Relaxed structures from a DFT study of O on Sb's site at the antiphase boundary on (110) in GaSb (F-43m)

They can include metastable forms, forms that only their symmetry keeps from distorting, and reference structures, such as a clean host or a free molecule. Many lattices were held, and may come from another functional. Learned potentials proposed many of the starting structures, and made any amorphous part.

A periodic cell with the fault and a point defect at one site (64 Ga, 1 O and 63 Sb atoms, charge +1), relaxed in r2SCAN:
128
Lattice="8.673 -6.1327 0 8.673 6.1327 0 0 0 34.7238" pbc="T T T"
Ga 6.084 -3.27 1.071
Ga 10.551 -2.6 1.07
Sb 4.248 -1.406 1.069
Sb 12.962 -1.443 1.067
O 9.149 -1.144 1.07
Ga 6.434 3.094 1.072
Ga 10.799 3.117 1.072
Sb 8.615 4.646 1.066
Ga 8.813 -0.166 2.805
Sb 10.761 -4.398 3.141
Sb 6.598 1.466 3.134
Ga 8.708 -6.078 3.211
Ga 13.004 0.047 3.238
Ga 4.291 0.158 3.204
Sb 10.832 1.554 3.192
Sb 6.518 -4.563 3.289
Sb 8.689 -1.462 5.21
Ga 6.559 3.071 5.313
Ga 10.832 -3.003 5.382
Ga 6.481 -2.917 5.372
Sb 13.04 -1.519 5.373
Sb 4.274 -1.427 5.352
Ga 10.806 3.121 5.366
Sb 8.669 4.678 5.389
Ga 8.679 -0.063 7.544
Sb 2.168 1.497 7.479
Sb 6.507 1.486 7.451
Sb 10.857 1.483 7.456
Sb 15.174 1.531 7.455
Ga 13.038 -0.073 7.637
Ga 4.33 -0.062 7.653
Ga 8.661 6.093 7.663
Ga 4.335 -1.482 9.63
Ga 8.676 -1.492 9.553
Ga 13.021 -1.479 9.626
Ga 8.667 4.651 9.629
Sb 6.504 -3.031 9.809
Sb 10.847 -3.028 9.807
Sb 6.507 3.088 9.798
Sb 10.84 3.094 9.796
Sb 8.676 -0.075 11.843
Sb 4.335 -0.069 11.895
Sb 13.013 -0.068 11.893
Ga 2.169 1.462 11.925
Ga 6.509 1.452 11.917
Ga 10.84 1.457 11.916
Ga 15.183 1.458 11.926
Sb 8.677 6.061 11.898
Sb 6.508 -3.116 14.077
Sb 10.844 -3.115 14.078
Ga 4.336 -1.585 14.08
Ga 8.676 -1.58 14.054
Ga 13.015 -1.584 14.079
Sb 6.509 3.011 14.074
Sb 10.842 3.01 14.075
Ga 8.676 4.547 14.085
Sb 8.676 -0.056 16.242
Sb 4.338 -0.055 16.255
Sb 13.015 -0.055 16.255
Ga 2.171 1.48 16.255
Ga 6.508 1.478 16.252
Ga 10.845 1.477 16.253
Ga 15.183 1.481 16.254
Sb 8.677 6.077 16.258
Sb 6.509 -3.12 18.428
Sb 10.846 -3.119 18.427
Ga 4.339 -1.587 18.431
Ga 8.677 -1.586 18.428
Ga 13.017 -1.587 18.431
Sb 6.51 3.009 18.428
Sb 10.845 3.009 18.428
Ga 8.678 4.544 18.432
Sb 4.34 -0.053 20.607
Sb 8.678 -0.053 20.614
Sb 13.017 -0.053 20.607
Ga 2.173 1.484 20.602
Ga 6.51 1.481 20.607
Ga 10.848 1.48 20.605
Ga 15.184 1.484 20.604
Sb 8.678 6.081 20.606
Sb 6.51 -3.135 22.791
Sb 10.849 -3.134 22.788
Ga 4.339 -1.608 22.767
Ga 8.679 -1.607 22.782
Ga 13.019 -1.607 22.768
Sb 6.513 2.993 22.795
Sb 10.846 2.992 22.793
Ga 8.68 4.523 22.763
Sb 8.681 -6.102 24.878
Sb 4.337 0.035 24.881
Sb 8.679 0.023 24.921
Sb 13.019 0.035 24.884
Ga 6.516 -4.544 25.058
Ga 10.844 -4.54 25.056
Ga 6.512 1.579 25.065
Ga 10.845 1.582 25.064
Ga 6.513 -3.114 27.033
Ga 10.843 -3.109 27.03
Ga 6.512 3.006 27.039
Ga 10.845 3.008 27.04
Sb 4.34 -1.568 27.222
Sb 13.021 -1.566 27.226
Sb 8.674 4.568 27.224
Sb 8.678 -1.565 27.289
Ga 8.666 -6.047 29.321
Sb 6.502 -4.503 29.318
Sb 10.842 -4.531 29.292
Ga 4.33 0.067 29.33
Sb 6.51 1.587 29.322
Sb 10.859 1.579 29.317
Ga 8.681 0.074 29.441
Ga 13.039 0.051 29.35
Ga 10.829 -3.027 31.465
Ga 6.485 -2.941 31.475
Sb 13.04 -1.54 31.499
Sb 4.277 -1.448 31.519
Ga 6.56 3.04 31.532
Ga 10.808 3.093 31.479
Sb 8.671 4.657 31.481
Sb 8.69 -1.477 31.665
Ga 8.708 -6.076 33.647
Sb 6.519 -4.56 33.576
Ga 13.006 0.048 33.623
Sb 10.762 -4.396 33.722
Ga 4.292 0.158 33.657
Sb 6.598 1.466 33.734
Sb 10.833 1.556 33.675
Ga 8.814 -0.158 34.064

A periodic cell with the fault and a point defect at one site (64 Ga, 1 O and 63 Sb atoms, charge +1), relaxed in r2SCAN:
128
Lattice="8.673 -6.1327 0 8.673 6.1327 0 0 0 34.7238" pbc="T T T"
Ga 6.49 -3.151 1.138
Ga 10.841 -3.101 1.137
Sb 4.342 -1.596 1.088
Sb 8.657 -1.602 1.138
Sb 13.026 -1.602 1.138
Ga 6.52 2.981 1.138
Ga 10.842 3.008 1.119
Sb 8.668 4.537 1.088
Ga 4.347 -0.051 3.241
Ga 8.663 6.082 3.241
Sb 10.842 1.446 3.282
Sb 2.169 1.453 3.276
Sb 6.548 1.451 3.325
Sb 15.135 1.45 3.325
Ga 8.712 -0.138 3.366
Ga 12.971 -0.138 3.366
Sb 4.316 -1.513 5.44
Ga 10.842 3.078 5.371
Sb 8.695 4.619 5.439
Ga 6.487 -3.048 5.451
Ga 6.523 3.084 5.451
Sb 8.752 -1.689 5.576
Sb 12.93 -1.689 5.576
Ga 10.841 -3.499 5.68
O 2.17 1.059 6.875
Sb 6.669 -4.669 7.544
Ga 0.499 0.163 7.518
Ga 3.839 0.162 7.519
Sb 6.341 1.464 7.544
Sb 10.842 1.466 7.517
Ga 8.606 -0.074 7.737
Ga 13.077 -0.074 7.737
Sb 10.842 -3.129 9.601
Ga 4.186 -1.278 9.56
Ga 8.825 4.856 9.559
Sb 6.45 -2.836 9.716
Ga 8.785 -1.49 9.738
Ga 12.899 -1.49 9.738
Sb 6.562 3.297 9.716
Sb 10.842 3.131 9.813
Sb 8.682 -6.017 11.852
Ga 6.478 -4.503 11.857
Ga 10.842 -4.447 11.877
Sb 4.33 0.115 11.852
Sb 8.664 0.05 11.912
Sb 13.021 0.05 11.912
Ga 6.533 1.63 11.857
Ga 10.842 1.538 11.962
Ga 4.352 -1.439 14.027
Ga 8.66 4.694 14.027
Sb 6.5 -2.997 14.06
Sb 10.842 -2.982 14.09
Ga 8.667 -1.468 14.092
Ga 13.017 -1.468 14.092
Sb 6.511 3.136 14.06
Sb 10.842 3.169 14.061
Sb 8.674 -6.073 16.234
Ga 6.505 -4.541 16.232
Ga 10.842 -4.54 16.241
Sb 4.337 0.06 16.234
Ga 6.506 1.592 16.232
Ga 10.842 1.606 16.228
Sb 8.675 0.068 16.26
Sb 13.009 0.068 16.26
Sb 6.508 -3.022 18.419
Sb 10.842 -3.024 18.431
Ga 4.339 -1.49 18.401
Ga 8.676 -1.49 18.418
Ga 13.008 -1.49 18.418
Sb 6.503 3.111 18.419
Sb 10.842 3.113 18.423
Ga 8.672 4.642 18.401
Sb 8.673 -6.109 20.596
Ga 6.506 -4.574 20.583
Ga 10.842 -4.578 20.59
Sb 4.338 0.023 20.596
Sb 8.673 0.027 20.607
Sb 13.01 0.027 20.607
Ga 6.504 1.559 20.583
Ga 10.842 1.559 20.584
Ga 4.337 -1.559 22.738
Ga 8.673 -1.559 22.745
Ga 13.011 -1.56 22.746
Ga 8.673 4.573 22.738
Sb 6.505 -3.086 22.791
Sb 10.842 -3.084 22.796
Sb 6.506 3.046 22.791
Sb 10.842 3.048 22.791
Sb 8.674 -6.082 24.879
Sb 4.336 0.051 24.879
Sb 8.673 0.05 24.886
Sb 13.01 0.05 24.886
Ga 6.506 -4.531 25.043
Ga 10.842 -4.531 25.046
Ga 6.505 1.601 25.043
Ga 10.842 1.601 25.043
Ga 6.505 -3.134 27.044
Ga 10.842 -3.132 27.048
Ga 6.505 2.998 27.044
Ga 10.842 3 27.043
Sb 4.337 -1.582 27.201
Sb 8.673 -1.582 27.209
Sb 13.011 -1.582 27.209
Sb 8.673 4.551 27.201
Ga 8.675 -6.104 29.339
Sb 6.506 -4.579 29.297
Sb 10.842 -4.576 29.3
Ga 4.335 0.028 29.339
Sb 6.505 1.554 29.297
Sb 10.842 1.551 29.293
Ga 8.673 0.027 29.352
Ga 13.011 0.027 29.352
Ga 6.504 -3.087 31.502
Ga 10.842 -3.089 31.51
Sb 4.333 -1.559 31.475
Sb 8.673 -1.556 31.495
Sb 13.01 -1.556 31.495
Ga 6.506 3.046 31.502
Ga 10.842 3.035 31.5
Sb 8.677 4.574 31.475
Ga 4.334 -0.04 33.658
Ga 8.667 -0.047 33.693
Ga 13.016 -0.047 33.693
Sb 2.169 1.497 33.676
Sb 6.503 1.489 33.661
Sb 10.842 1.481 33.665
Sb 15.18 1.489 33.661
Ga 8.677 6.093 33.659

A periodic cell with the fault and a point defect at one site (64 Ga, 1 O and 63 Sb atoms, charge +1), relaxed in r2SCAN:
128
Lattice="8.673 -6.1327 0 8.673 6.1327 0 0 0 34.7238" pbc="T T T"
Ga 6.497 -3.04 1.093
Sb 4.337 -1.502 1.083
Sb 8.676 -1.513 1.11
Sb 13.027 -1.519 1.107
Ga 6.533 3.077 1.115
Ga 10.835 3.11 1.087
Sb 8.671 4.655 1.107
Ga 10.848 -3.031 1.201
Ga 4.335 0.018 3.247
Ga 8.656 -6.035 3.255
Sb 6.456 -4.534 3.295
Ga 8.729 -0.033 3.305
Ga 12.981 0.016 3.259
Sb 6.538 1.516 3.284
Sb 10.842 1.577 3.266
Sb 10.862 -4.57 3.426
Ga 6.471 -2.901 5.412
Ga 6.505 3.129 5.393
Ga 10.873 3.159 5.399
Sb 8.68 4.661 5.389
Sb 8.777 -1.599 5.507
Sb 13.002 -1.505 5.458
Sb 4.278 -1.336 5.513
Ga 10.984 -3.23 5.798
O 11.304 -4.236 7.527
Sb 6.432 1.516 7.489
Sb 10.792 1.51 7.481
Sb 15.114 1.557 7.48
Ga 8.617 -0.047 7.643
Ga 12.973 -0.044 7.669
Ga 3.983 0.368 7.677
Ga 8.37 5.881 7.695
Sb 10.906 -3.215 9.432
Ga 8.681 -1.552 9.524
Ga 12.979 -1.504 9.594
Ga 4.17 -1.276 9.582
Ga 8.707 4.641 9.749
Sb 6.386 -2.906 9.75
Sb 6.503 3.125 9.8
Sb 10.846 3.097 9.821
Sb 8.71 -0.132 11.833
Ga 2.183 1.448 11.772
Sb 4.346 -0.054 11.925
Sb 12.98 -0.091 11.87
Sb 17.306 0.007 11.905
Ga 6.542 1.442 11.891
Ga 10.834 1.451 11.933
Ga 15.098 1.524 11.856
Sb 10.838 -3.108 13.961
Sb 6.492 -3.123 14.059
Ga 4.331 -1.592 14.099
Ga 8.665 -1.584 14.052
Ga 13.018 -1.594 14.058
Sb 6.519 3 14.052
Sb 10.822 3.027 14.067
Ga 8.657 4.575 14.076
Sb 8.67 -0.064 16.233
Sb 13.002 -0.061 16.231
Sb 4.331 -0.046 16.246
Ga 2.164 1.486 16.173
Ga 6.508 1.478 16.239
Ga 10.832 1.479 16.239
Ga 15.168 1.475 16.238
Sb 8.669 6.085 16.247
Sb 6.495 -3.123 18.407
Sb 10.837 -3.126 18.372
Ga 4.328 -1.587 18.421
Ga 8.669 -1.595 18.411
Ga 13.003 -1.591 18.411
Sb 6.502 3.011 18.408
Sb 10.838 3.005 18.414
Ga 8.672 4.542 18.421
Sb 4.333 -0.055 20.59
Sb 8.669 -0.061 20.585
Sb 13.005 -0.061 20.586
Ga 2.164 1.478 20.567
Ga 6.503 1.478 20.586
Ga 10.837 1.473 20.591
Ga 15.171 1.477 20.585
Sb 8.669 6.077 20.589
Ga 4.332 -1.616 22.749
Ga 8.668 -1.618 22.745
Ga 13.007 -1.619 22.746
Ga 8.671 4.517 22.749
Sb 6.499 -3.146 22.77
Sb 10.837 -3.145 22.763
Sb 6.504 2.987 22.772
Sb 10.838 2.987 22.773
Sb 8.67 -6.111 24.862
Sb 4.335 0.022 24.861
Sb 8.671 0.019 24.861
Sb 13.007 0.019 24.86
Ga 6.5 -4.558 25.043
Ga 10.839 -4.558 25.044
Ga 6.505 1.574 25.044
Ga 10.839 1.573 25.044
Ga 6.501 -3.133 27.02
Ga 10.84 -3.133 27.031
Ga 6.506 2.999 27.021
Ga 10.84 3.001 27.019
Sb 4.334 -1.577 27.203
Sb 8.67 -1.58 27.205
Sb 13.01 -1.581 27.204
Sb 8.673 4.556 27.204
Ga 8.674 -6.072 29.318
Sb 6.503 -4.546 29.292
Sb 10.841 -4.543 29.312
Ga 4.336 0.061 29.316
Ga 8.674 0.057 29.32
Ga 13.008 0.056 29.318
Sb 6.507 1.588 29.294
Sb 10.842 1.585 29.29
Ga 6.5 -3.034 31.475
Ga 10.842 -3.038 31.515
Sb 4.335 -1.495 31.475
Sb 8.674 -1.505 31.48
Sb 13.01 -1.503 31.479
Ga 6.51 3.1 31.479
Ga 10.844 3.096 31.473
Sb 8.679 4.635 31.477
Ga 8.676 -6.094 33.646
Sb 6.504 -4.569 33.649
Ga 4.337 0.042 33.644
Sb 10.844 -4.559 33.717
Ga 8.677 0.026 33.651
Ga 13.011 0.026 33.652
Sb 6.513 1.566 33.655
Sb 10.841 1.564 33.652

A periodic cell with the fault and a point defect at one site (64 Ga, 1 O and 63 Sb atoms, charge +1), relaxed in r2SCAN:
128
Lattice="8.673 -6.1327 0 8.673 6.1327 0 0 0 34.7238" pbc="T T T"
Ga 10.81 -2.978 1.037
Ga 6.467 -2.987 1.054
Sb 4.305 -1.453 1.08
Sb 8.64 -1.456 1.053
Sb 12.984 -1.46 1.055
Ga 6.478 3.139 1.056
Ga 10.809 3.15 1.069
Sb 8.634 4.686 1.078
Ga 8.576 -6.035 3.242
Sb 10.806 -4.583 3.192
Ga 8.647 0.093 3.201
Ga 12.968 0.078 3.209
Sb 6.469 1.608 3.233
Sb 10.815 1.624 3.248
Sb 6.426 -4.472 3.262
Ga 4.327 0.034 3.279
Ga 10.805 -2.756 5.044
Ga 6.374 -2.896 5.42
Sb 8.589 -1.415 5.412
Sb 13.027 -1.436 5.425
Ga 6.493 3.109 5.421
Ga 10.85 3.181 5.402
Sb 8.657 4.685 5.405
Sb 4.224 -1.282 5.581
Sb 6.429 1.495 7.54
Sb 10.813 1.52 7.494
Sb 15.154 1.535 7.486
Ga 12.974 -0.057 7.714
Ga 8.646 -0.05 7.702
Ga 8.499 5.933 7.732
Ga 4.019 0.254 7.95
O 2.577 1.492 8.122
Ga 8.781 -1.641 9.542
Sb 10.991 -3.314 9.628
Ga 13.033 -1.556 9.63
Ga 4.322 -1.436 9.701
Sb 6.502 -3.009 9.815
Sb 6.586 3.123 9.833
Ga 8.792 4.647 9.78
Sb 10.902 3.059 9.868
Sb 8.756 -0.183 11.839
Sb 13.031 -0.129 11.894
Ga 2.243 1.436 11.923
Ga 6.596 1.406 11.918
Ga 15.174 1.448 11.921
Sb 4.399 -0.094 11.983
Ga 10.874 1.401 11.966
Sb 8.712 6.094 11.971
Sb 6.543 -3.157 14.094
Sb 10.888 -3.135 14.069
Ga 4.387 -1.624 14.146
Ga 8.711 -1.615 14.079
Ga 13.068 -1.623 14.091
Sb 6.565 2.966 14.078
Sb 10.879 2.99 14.093
Ga 8.709 4.524 14.12
Sb 8.708 -0.083 16.249
Ga 2.204 1.46 16.248
Sb 4.371 -0.073 16.287
Sb 13.049 -0.083 16.255
Ga 10.876 1.45 16.263
Ga 15.215 1.449 16.271
Ga 6.544 1.451 16.266
Sb 8.712 6.056 16.278
Sb 6.532 -3.138 18.428
Sb 10.869 -3.139 18.417
Ga 8.702 -1.609 18.428
Ga 13.037 -1.608 18.431
Sb 6.534 2.994 18.425
Sb 10.871 2.987 18.429
Ga 8.705 4.521 18.444
Ga 4.362 -1.609 18.451
Sb 4.356 -0.064 20.608
Sb 8.693 -0.066 20.592
Sb 13.031 -0.067 20.595
Ga 2.188 1.468 20.595
Ga 6.525 1.467 20.598
Ga 10.862 1.463 20.602
Ga 15.198 1.466 20.6
Sb 8.694 6.067 20.602
Ga 8.685 -1.618 22.749
Sb 6.518 -3.145 22.774
Sb 10.854 -3.143 22.77
Ga 4.349 -1.619 22.76
Ga 13.023 -1.619 22.751
Sb 6.519 2.988 22.773
Sb 10.854 2.988 22.775
Ga 8.687 4.514 22.756
Sb 8.678 -6.101 24.857
Sb 4.342 0.031 24.859
Sb 8.679 0.031 24.851
Sb 13.015 0.031 24.853
Ga 6.51 -4.551 25.041
Ga 10.847 -4.55 25.038
Ga 6.511 1.582 25.04
Ga 10.847 1.582 25.041
Ga 6.504 -3.114 27.006
Ga 10.841 -3.113 27.004
Ga 6.504 3.019 27.005
Ga 10.841 3.019 27.006
Sb 4.336 -1.563 27.199
Sb 8.672 -1.562 27.192
Sb 13.009 -1.563 27.193
Sb 8.673 4.57 27.197
Ga 8.664 -6.047 29.296
Sb 6.496 -4.52 29.276
Sb 10.834 -4.523 29.273
Ga 4.329 0.085 29.299
Ga 8.665 0.088 29.29
Ga 13.001 0.087 29.291
Sb 6.496 1.613 29.275
Sb 10.833 1.613 29.276
Ga 6.489 -2.999 31.447
Ga 10.826 -2.997 31.441
Sb 8.658 -1.468 31.446
Sb 12.993 -1.466 31.45
Ga 6.489 3.134 31.445
Ga 10.826 3.134 31.447
Sb 4.321 -1.467 31.46
Sb 8.658 4.665 31.454
Ga 8.646 -6.062 33.617
Sb 6.481 -4.527 33.623
Sb 10.818 -4.533 33.614
Ga 4.316 0.074 33.624
Ga 8.652 0.076 33.602
Ga 12.982 0.08 33.608
Sb 6.484 1.605 33.619
Sb 10.815 1.614 33.627

A periodic cell with the fault and a point defect at one site (64 Ga, 1 O and 63 Sb atoms, charge +1), relaxed in r2SCAN:
128
Lattice="8.673 -6.1327 0 8.673 6.1327 0 0 0 34.7238" pbc="T T T"
Ga 10.842 -2.969 1.033
Sb 8.668 -1.451 1.048
Sb 13.017 -1.451 1.049
Ga 6.499 -2.984 1.064
Sb 4.345 -1.435 1.094
Ga 6.513 3.149 1.064
Ga 10.842 3.168 1.074
Sb 8.667 4.698 1.094
Sb 10.842 -4.572 3.191
Ga 8.672 0.104 3.189
Ga 13.012 0.104 3.189
Sb 10.842 1.624 3.239
Ga 8.627 -6.057 3.287
Sb 6.483 -4.471 3.271
Ga 4.385 0.076 3.287
Sb 6.528 1.662 3.271
Ga 10.842 -2.707 5.001
Sb 8.609 -1.409 5.399
Sb 13.075 -1.409 5.399
Ga 10.842 3.175 5.39
Ga 6.431 -2.948 5.471
Sb 4.259 -1.34 5.537
Ga 6.581 3.185 5.471
Sb 8.753 4.793 5.537
Sb 6.667 -4.653 7.522
Sb 6.345 1.48 7.523
Sb 10.842 1.51 7.492
Ga 8.63 -0.039 7.683
Ga 13.055 -0.038 7.682
Ga 0.43 0.113 7.866
Ga 3.909 0.113 7.866
O 2.17 1.167 8.1
Ga 8.691 -1.617 9.544
Ga 12.994 -1.617 9.544
Sb 10.843 -3.383 9.568
Ga 4.248 -1.468 9.722
Ga 8.763 4.665 9.722
Sb 6.443 -3.016 9.8
Sb 6.569 3.117 9.8
Sb 10.842 3.027 9.882
Sb 8.71 -0.189 11.85
Sb 12.974 -0.189 11.85
Ga 2.169 1.41 11.905
Ga 6.561 1.416 11.895
Ga 15.123 1.416 11.895
Sb 4.356 -0.082 11.966
Ga 10.842 1.368 11.971
Sb 8.655 6.051 11.966
Sb 6.487 -3.185 14.076
Sb 10.842 -3.148 14.05
Ga 4.345 -1.629 14.126
Ga 8.656 -1.641 14.073
Ga 13.027 -1.641 14.073
Sb 6.523 2.948 14.076
Sb 10.842 2.976 14.086
Ga 8.665 4.504 14.126
Sb 8.671 -0.101 16.241
Sb 13.011 -0.101 16.241
Ga 2.168 1.443 16.233
Sb 4.335 -0.089 16.277
Ga 6.508 1.435 16.262
Ga 10.841 1.435 16.255
Ga 15.175 1.435 16.262
Sb 8.675 6.044 16.277
Sb 6.503 -3.151 18.42
Sb 10.841 -3.152 18.405
Ga 4.333 -1.623 18.444
Ga 8.673 -1.622 18.422
Ga 13.009 -1.622 18.422
Sb 6.506 2.982 18.42
Sb 10.841 2.973 18.423
Ga 8.677 4.51 18.444
Sb 4.336 -0.074 20.6
Sb 8.672 -0.077 20.586
Sb 13.01 -0.077 20.586
Ga 2.168 1.458 20.587
Ga 6.505 1.457 20.595
Ga 10.841 1.453 20.599
Ga 15.177 1.457 20.595
Sb 8.673 6.058 20.6
Ga 8.672 -1.625 22.745
Ga 13.01 -1.625 22.745
Sb 6.504 -3.152 22.769
Sb 10.841 -3.15 22.763
Ga 4.336 -1.625 22.756
Sb 6.505 2.981 22.769
Sb 10.841 2.981 22.771
Ga 8.673 4.508 22.756
Sb 8.673 0.027 24.848
Sb 13.009 0.027 24.848
Sb 8.673 -6.106 24.856
Sb 4.337 0.027 24.856
Ga 6.504 -4.554 25.039
Ga 10.841 -4.554 25.034
Ga 6.505 1.578 25.039
Ga 10.841 1.578 25.039
Ga 6.504 -3.116 27.005
Ga 10.841 -3.114 27
Ga 6.505 3.017 27.005
Ga 10.841 3.018 27.005
Sb 4.337 -1.564 27.198
Sb 8.673 -1.564 27.189
Sb 13.01 -1.564 27.189
Sb 8.673 4.569 27.198
Ga 8.672 -6.047 29.3
Sb 6.505 -4.518 29.277
Sb 10.842 -4.522 29.271
Ga 4.338 0.086 29.3
Ga 8.673 0.088 29.289
Ga 13.01 0.088 29.289
Sb 6.505 1.615 29.277
Sb 10.842 1.615 29.276
Ga 6.506 -2.995 31.45
Ga 10.842 -2.995 31.439
Sb 8.675 -1.463 31.446
Sb 13.009 -1.463 31.446
Ga 6.505 3.138 31.45
Ga 10.842 3.139 31.448
Sb 4.338 -1.462 31.462
Sb 8.673 4.67 31.462
Ga 8.669 -6.054 33.628
Sb 6.503 -4.52 33.626
Sb 10.842 -4.528 33.613
Ga 4.342 0.078 33.628
Ga 8.679 0.086 33.602
Ga 13.006 0.086 33.602
Sb 6.508 1.612 33.627
Sb 10.842 1.625 33.631

A periodic cell with the fault and a point defect at one site (64 Ga, 1 O and 63 Sb atoms, charge +1), relaxed in r2SCAN:
128
Lattice="8.673 -6.1327 0 8.673 6.1327 0 0 0 34.7238" pbc="T T T"
Ga 6.485 -3.055 1.043
Ga 10.86 -3.055 1.043
Sb 8.673 -1.559 1.111
Sb 4.289 -1.542 1.133
Sb 13.056 -1.542 1.133
Ga 6.547 3.002 1.132
Ga 10.799 3.002 1.133
Sb 8.673 4.579 1.066
Ga 8.673 -6.13 3.196
Sb 6.556 -4.544 3.225
Sb 10.789 -4.543 3.225
Ga 4.318 0.067 3.27
Ga 13.027 0.066 3.27
Sb 6.58 1.433 3.341
Sb 10.764 1.432 3.341
Ga 8.672 -0.359 3.499
O 8.67 -1.815 4.897
Ga 6.932 -2.792 5.216
Ga 10.41 -2.791 5.216
Sb 4.495 -1.463 5.401
Sb 12.848 -1.463 5.401
Ga 6.447 3.161 5.363
Ga 10.897 3.161 5.363
Sb 8.672 4.686 5.409
Sb 6.607 -4.48 7.372
Sb 10.738 -4.48 7.372
Sb 6.452 1.586 7.508
Sb 10.894 1.586 7.508
Ga 4.265 0.04 7.6
Ga 13.08 0.04 7.6
Ga 8.673 6.125 7.669
Ga 8.673 0.22 8.042
Ga 4.294 -1.352 9.621
Ga 13.052 -1.352 9.621
Ga 8.673 -1.539 9.716
Ga 8.673 4.721 9.65
Sb 6.451 -2.974 9.778
Sb 10.895 -2.974 9.778
Sb 6.506 3.175 9.864
Sb 10.84 3.175 9.864
Sb 8.674 -6.123 11.904
Sb 4.334 -0.01 11.92
Sb 8.674 0 11.914
Sb 13.013 -0.01 11.92
Ga 2.178 1.53 11.924
Ga 15.17 1.53 11.924
Ga 6.497 1.519 11.959
Ga 10.851 1.519 11.959
Sb 6.504 -3.065 14.085
Sb 10.844 -3.065 14.085
Ga 4.335 -1.536 14.102
Ga 8.674 -1.536 14.1
Ga 13.013 -1.536 14.102
Sb 6.512 3.071 14.106
Sb 10.836 3.071 14.106
Ga 8.674 4.617 14.094
Sb 4.338 -0.011 16.27
Sb 8.674 -0.013 16.27
Sb 13.01 -0.011 16.27
Ga 2.17 1.52 16.26
Ga 6.508 1.52 16.274
Ga 10.84 1.52 16.274
Ga 15.179 1.52 16.26
Sb 8.674 6.122 16.272
Sb 6.504 -3.092 18.433
Sb 10.844 -3.092 18.433
Ga 4.337 -1.558 18.44
Ga 8.674 -1.562 18.44
Ga 13.011 -1.558 18.44
Sb 6.506 3.042 18.444
Sb 10.843 3.042 18.444
Ga 8.674 4.573 18.441
Sb 4.337 -0.035 20.613
Sb 8.674 -0.036 20.613
Sb 13.011 -0.035 20.613
Ga 2.17 1.498 20.604
Ga 6.506 1.497 20.612
Ga 10.842 1.497 20.612
Ga 15.179 1.498 20.604
Sb 8.674 6.098 20.612
Sb 6.506 -3.132 22.787
Sb 10.843 -3.132 22.787
Ga 4.337 -1.607 22.764
Ga 8.674 -1.606 22.766
Ga 13.012 -1.607 22.764
Sb 6.507 2.999 22.796
Sb 10.842 2.999 22.796
Ga 8.674 4.526 22.764
Sb 8.674 -6.109 24.874
Sb 4.337 0.022 24.877
Sb 8.674 0.023 24.883
Sb 13.012 0.022 24.877
Ga 6.506 -4.557 25.049
Ga 10.842 -4.557 25.049
Ga 6.505 1.573 25.059
Ga 10.844 1.573 25.059
Ga 6.507 -3.138 27.022
Ga 10.842 -3.138 27.022
Ga 6.505 2.991 27.035
Ga 10.844 2.991 27.035
Sb 4.338 -1.588 27.212
Sb 8.674 -1.588 27.219
Sb 13.011 -1.588 27.212
Sb 8.674 4.541 27.206
Ga 8.674 -6.099 29.317
Sb 6.51 -4.566 29.283
Sb 10.838 -4.566 29.283
Ga 4.335 0.044 29.322
Ga 8.674 0.038 29.34
Ga 13.013 0.044 29.322
Sb 6.507 1.565 29.302
Sb 10.841 1.565 29.302
Ga 6.507 -3.058 31.458
Ga 10.841 -3.058 31.458
Sb 4.336 -1.532 31.47
Sb 8.674 -1.524 31.503
Sb 13.012 -1.532 31.47
Ga 6.502 3.064 31.487
Ga 10.846 3.064 31.488
Sb 8.674 4.597 31.473
Ga 8.673 -6.124 33.629
Sb 2.177 1.533 33.62
Sb 15.17 1.533 33.62
Ga 4.318 -0.033 33.655
Ga 8.673 0.023 33.676
Ga 13.029 -0.033 33.655
Sb 6.486 1.516 33.664
Sb 10.861 1.515 33.665
